Simulation summary

With HSE06-D3(BJ)//r2SCAN+rVV10, we obtain for the etch step (*Si)2(*SiH)Si(NH2) + H2O(g) + H2O(g) → (*Si)(*SiH)Si(NH2)(OH) + *SiH + H2O(g) (H2O breaking the Si-Si back bond, with a second H2O as the proton's relay) on Si(100)-(2×1) saturated with coadsorbed NH₂ and H (one of each per dimer, NH₂ in a same-side arrangement along the row) (supercell cross-section 1.18 nm²) (remark: its k-points omit Γ, so the gap may be too wide) a position of the slab's lowest empty electronic level after the step and loss of any gaseous product (vacuum level set to zero) of -2.77 eV.